Simulation summary

[DD-RSH-CAM] Y₄Si₂O₇S₃ (space group I4₁/amd), magnesium at the yttrium position, Wyckoff site 16h, x = 0, y = 0.01, z = 0.34 (remark: further charges may be stable): charge-state transition level (0/-1) referenced to the VBM = 0.89 eV, charge-state transition level (0/-1) under the CBM = 3.31 eV
[r2SCAN+rVV10] chalcopyrite copper gallium telluride (space group I4̄2d), (001)-oriented surface, terminated by half a plane of Te over CuGa: unoccupied surface-state position below the conduction band edge = 0.17 eV, mean in-plane tensile surface stress = 0.8 N/m
[r2SCAN+rVV10 with HSE06 band edges] 2H-molybdenum disulfide (space group P6₃/mmc), zinc at the molybdenum position, at the allowed chemical potentials that minimize its formation energy (remark: further charges may be stable): energy of defect formation with the Fermi level at the gap centre = 3.95 eV
[r2SCAN with HSE06 band edges] CdZnSi₂P₄ (space group I4̄), carbon at the phosphorus position, at the allowed chemical potentials that minimize its formation energy (remark: further charges may be stable): formation energy (charge +1, Fermi level at VBM) = 2.75 eV, formation energy (charge -1, Fermi level at VBM) = 2.92 eV
[r2SCAN+U] α-nickel molybdate (space group C2/m), (111̄)-oriented surface, terminated by 2 O over O: sphere-integrated magnetic moment of the topmost nickel atoms = 1.61 μ_B
[r2SCAN with HSE06 band edges] CuGaTeS (space group Cc), F on Te's site: charge-state transition level (+1/-1) referenced to the VBM = 0.96 eV, charge-state transition level (+1/-1) under the CBM = 0.66 eV
[r2SCAN with HSE06 band edges] YAG (YAG), tantalum at the yttrium position: charge-state transition level (+2/+1) referenced to the VBM = 3.56 eV, charge-state transition level (+2/+1) under the CBM = 2.69 eV, charge-state transition level (+1/0) referenced to the VBM = 4.99 eV, charge-state transition level (+1/0) under the CBM = 1.26 eV, charge-state transition level (0/-1) referenced to the VBM = 6.08 eV, charge-state transition level (0/-1) under the CBM = 0.17 eV
[r2SCAN+rVV10] rhombohedral cesium germanium bromide (space group R3m), (112̄0)-oriented surface, terminated by Br over CsGeBr: mean in-plane tensile surface stress = 0.1 N/m
[r²SCAN] Y3Ag2Zn9 (space group Immm), (011) surface, ending in Zn over YAgZn: work function φ = 3.74 eV
[r2SCAN+rVV10 with HSE06 band edges] Ba₂BiInSe₅ (space group Cmc2₁), barium vacancy defect, 4a (0, 0.13, 0.37), allowed μ_i giving the lowest defect ΔH_f (remark: further charges may be stable): formation energy (charge +4, Fermi level at VBM) = 1.17 eV, formation energy (charge +2, Fermi level at VBM) = 0.74 eV, formation energy (charge +1, Fermi level at VBM) = 2.05 eV, formation energy (charge 0, Fermi level at VBM) = 1.83 eV, formation energy (charge -2, Fermi level at VBM) = 2.77 eV
[r²SCAN] AlₓGa₁₋ₓP (x = 0.246) (space group F4̄3m), disordered solid solution: formation energy = -0.58 eV/atom
[r2SCAN with HSE06 band edges] BaCuScS₃ (space group Cmcm), potassium at the barium position, at the allowed chemical potentials that minimize its formation energy: formation energy (charge 0, Fermi level at VBM) = 0.34 eV, formation energy (charge -1, Fermi level at VBM) = 0.38 eV